| Crystal | Case | Method | Remark | Result |
|---|---|---|---|---|
| carbon interstitial near the interface of nitrided SiO2 on polar 4H-SiC surfaces | 2.2 Å into the amorphous SiO2 from interface 2, the C face, (000-1), of 4H-SiC against nitrided SiO2, bonded to 1 O + 1 Si at charge +2, bonded to 1 O + 2 Si at charge -2 | HSE06 hybrid DFT | one site in one model | total spin magnetisation in charge state +1 1 Bohr magnetons; distance from the C atom to its nearest bonded neighbor, O, in the +1 charge state 1.163 Å; IAO charge of the C atom, charge state +1 -0.03 e; largest atomic Hirshfeld spin population, on O, charge state +1 0.37 Bohr magnetons |
| interstitial H close to the a-SiO2/(010)-oriented β-Ga2O3 interface | within amorphous SiO2, 0.6 Å off interface 2, attached to 1 O in charge state q = +1, to 1 Ga in charge state q = -1 | HSE06 hybrid DFT | one site in one model | total spin magnetisation in charge state 0 1 Bohr magnetons; distance from the H atom to its nearest bonded neighbor, Ga, in the 0 charge state 1.538 Å; IAO charge of the H atom, charge state 0 -0.13 e; largest atomic Hirshfeld spin population, on O, charge state 0 0.53 Bohr magnetons |
| Ga vacancy near the Al2SiO5/GaN(0001) interface | interface 1: Ga-polar GaN(0001) against Al2SiO5, site 0.8 Å into GaN with 3 N and 1 O neighbours | HSE06 hybrid DFT | one site in one model; the defect moves or rebonds away from this site | total spin magnetisation in charge state +4 1 Bohr magnetons; shortest N···N separation across the vacancy, charge state +4 1.09 Å; largest atomic Hirshfeld spin population, on N, charge state +4 0.76 Bohr magnetons |
| an O vacancy with 2 N in place of 2 O beside it near the interface of Al2O3 on GaN(0001) | 0.8 Å into the amorphous Al2O3 from interface 1, the Ga face, (0001), of GaN against Al2O3 | HSE06 hybrid DFT | one site in one model; the defect moves or rebonds away from this site | total spin magnetisation in charge state 0 0.00 Bohr magnetons |
| O vacancy with added H and F near the interface of SiO2 on Si(001) (model 2) | distance from interface 1 into the Si: 0.8 Å | HSE06 hybrid DFT | one site in one model | total spin magnetisation in charge state 0 0.00 Bohr magnetons |
| near-interfacial O_i defect in an a-Al2O3/a-SiO2 stack | 0.3 Å into the amorphous SiO2 from interface 2, bonded to 1 Al + 1 O + 1 Si at charge 0, bonded to 3 Al at charge -2 | HSE06 hybrid DFT | one site in one model; its depth differs with its charge | total spin magnetisation in charge state -2 0.00 Bohr magnetons; distance from the O atom to its nearest bonded neighbor, Al, in the -2 charge state 1.766 Å; IAO charge of the O atom, charge state -2 -0.91 e |
| F on N's site with added H near the interface of Si3N4 on the polar faces of GaN | 1.2 Å deep in GaN, interface 1, Ga-face (0001) GaN/Si3N4 | HSE06 hybrid DFT | one site in one model; its rebonding leaves an atom further out short of a bond | total spin magnetisation in charge state 0 1 Bohr magnetons; largest atomic Hirshfeld spin population, on Si, charge state 0 0.47 Bohr magnetons |
| a Ga dangling bond (backed by three N) with added NH2 near the interface of SiO2 on the polar faces of GaN | 0.6 Å into the GaN from interface 1, the Ga face, (0001), of GaN against SiO2 | HSE06 hybrid DFT | one site in one model; the passivant also bonds to other atoms; its depth differs with its charge | total spin magnetisation in charge state +1 1 Bohr magnetons; largest atomic Hirshfeld spin population, on N, charge state +1 0.71 Bohr magnetons |
| F-decorated V_O near the interface between Al2O3 and cation-terminated In0.5Ga0.5As(001) | 0.1 Å into the In0.5Ga0.5As from interface 1, its upper cation-terminated (001) face against Al2O3 | HSE06 hybrid DFT | one site in one model | total spin magnetisation in charge state -1 0.00 Bohr magnetons; distance from the F atom to its nearest bonded neighbor, Al, in the -1 charge state 1.730 Å; IAO charge of the F atom, charge state -1 -0.55 e |
| Sn on B's site beside O on N's site in free-standing monolayer h-BN | - | HSE06 hybrid DFT | such sites, shapes and spins missed their lab check | net spin magnetic moment (q = +1) 1 Bohr magnetons; minimum Sn–N distance for defect charge +1 2.11 Å; Bader (QTAIM) charge of the Sn atom, q = +1 1.33 e; minimum O–B distance for defect charge +1 1.42 Å; Bader (QTAIM) charge of the O atom, q = +1 -1.61 e; net spin magnetic moment (q = 0) 0.0 Bohr magnetons |
| interstitial O near the interface of orthorhombic Hf0.5Zr0.5O2(100) on amorphous SiO2 | 1.0 Å into the amorphous SiO2 from interface 2, bonded to 1 O at charge +2, bonded to 1 Hf + 1 Si at charge -2 | HSE06 hybrid DFT | one site in one model; the defect moves or rebonds away from this site; its depth differs with its charge | total spin magnetisation in charge state -2 0.00 Bohr magnetons; distance from the O atom to its nearest bonded neighbor, Si, in the -2 charge state 1.566 Å; IAO charge of the O atom, charge state -2 -0.87 e |
| one O2 molecule on free-standing graphene with a divacancy | bond-broken, chemisorbed state | r2SCAN+rVV10 | bonds of the sheet break open; one such state, which may not be the lowest | magnetic moment from the integrated net spin density 0.00 Bohr magnetons |
| one Ne atom on free-standing graphene with a four-atom hole (one C and its three neighbours) | in its physisorption well | HSE06-D3(BJ) on r2SCAN+rVV10 geometries | - | magnetic moment from the integrated net spin density 1 Bohr magnetons |
| Si vacancy near the interface of ZrO2/SiO2 on (001)-oriented Si | at a depth of 1.7 Å in the Si from interface 1, between its upper (001) surface and SiO2, site bound to 4 Si | HSE06 hybrid DFT | one site in one model; the defect moves or rebonds away from this site | total spin magnetisation in charge state +2 0.00 Bohr magnetons; shortest Si···Si separation across the vacancy, charge state +2 3.00 Å |
| an adatom of Ag on free-standing monolayer InSe | - | HSE06 hybrid DFT | such sites, shapes and spins missed their lab check | net spin magnetic moment (q = +1) 0.0 Bohr magnetons; minimum Ag–Se distance for defect charge +1 2.74 Å; height of silver above the surface atomic plane of the 2D layer (charge state +1) 1.48 Å; Bader (QTAIM) charge of the Ag atom, q = +1 0.48 e; net spin magnetic moment (q = 0) 1 Bohr magnetons; minimum Ag–Se distance for defect charge 0 2.80 Å |
| one O atom on free-standing graphene with a six-atom hole (one ring) whose 6 rim atoms are replaced by O | transition-state structure for through-plane transport | HSE06-D3(BJ) on r2SCAN+rVV10 geometries | the top is that of leaving the landing site, not of the opening itself; changing places with one of the sheet's atoms may be far easier | magnetic moment from the integrated net spin density 2 Bohr magnetons |
| single F atom on free-standing graphene with a divacancy whose 4 edge carbons are substituted by N | transition-state structure for through-plane transport | HSE06-D3(BJ) on r2SCAN+rVV10 geometries | - | magnetic moment from the integrated net spin density 1 Bohr magnetons |
| As dangling bond (backed by three Ga) with added OH near the interface of HfO2 on GaAs(110) | 1.1 Å into the GaAs from interface 2, lower (110) face of GaAs against HfO2 | HSE06 hybrid DFT | one site in one model; the passivant doesn't stay bonded at the defect; the defect moves or rebonds away from this site; its depth differs with its charge | total spin magnetisation in charge state -2 0.00 Bohr magnetons |
| sulfur vacancy with added NH near the interface of amorphous HfO2 on monolayer WS2 | at a depth of 1.5 Å in single-layer WS2 from interface 1 | HSE06+D3(BJ) | one site in one model; the passivant doesn't stay bonded at the defect | total spin magnetisation in charge state +2 0.00 Bohr magnetons |
| interstitial H near the interface of monoclinic HfO2(001) on amorphous SiO2 | 0.2 Å into the amorphous SiO2 from interface 2, bonded to 1 O at charge +2, bonded to 1 Hf + 1 Si at charge -1 | HSE06 hybrid DFT | one site in one model; its rebonding leaves an atom further out short of a bond; the H stays a proton, with its electrons on the stack's own atoms | total spin magnetisation in charge state 0 1 Bohr magnetons; distance from the H atom to its nearest bonded neighbor, O, in the 0 charge state 0.966 Å; IAO charge of the H atom, charge state 0 0.39 e; largest atomic Hirshfeld spin population, on Si, charge state 0 0.69 Bohr magnetons |
| O vacancy near an interface of the Hf0.5Zr0.5O2/SiO2/Si(001) stack | 3.6 Å into the amorphous Hf0.5Zr0.5O2 from interface 2, the first interface of SiO2 with Hf0.5Zr0.5O2, at a site bonded to 1 Hf + 3 Zr | HSE06 hybrid DFT | one site in one model | total spin magnetisation in charge state 0 0.00 Bohr magnetons; shortest Zr–Hf separation across the vacancy, charge state 0 3.11 Å |
| substitutional Si on an Ga site near the amorphous SiO2/amorphous InGaZnO4 interface | 1.8 Å from interface 2 in a-InGaZnO4, coordinated by 5 O | HSE06 hybrid DFT | one site in one model | total spin magnetisation in charge state +1 0.00 Bohr magnetons; distance from the Si atom to its nearest bonded neighbor, O, in the +1 charge state 1.624 Å; IAO charge of the Si atom, charge state +1 1.75 e |
| H interstitial at the SiO2/Si0.75Ge0.25(110) interface (Si0.75Ge0.25 strained to Si) | within amorphous SiO2, 1.3 Å off interface 1, attached to 1 O in charge state q = +1, to 1 Si in charge state q = -1 | HSE06 hybrid DFT | one site in one model; its rebonding leaves an atom further out short of a bond | total spin magnetisation in charge state -1 0.00 Bohr magnetons; distance from the H atom to its nearest bonded neighbor, Si, in the -1 charge state 1.506 Å; IAO charge of the H atom, charge state -1 -0.15 e |
| Hf on Ga's site near the interface of amorphous HfO2 on amorphous InGa3Zn2O8 | 1.4 Å into the amorphous InGa3Zn2O8 from interface 1, at a site bonded to 5 O | HSE06 hybrid DFT | one site in one model | total spin magnetisation in charge state +1 0.00 Bohr magnetons; distance from the Hf atom to its nearest bonded neighbor, O, in the +1 charge state 1.979 Å; IAO charge of the Hf atom, charge state +1 1.51 e |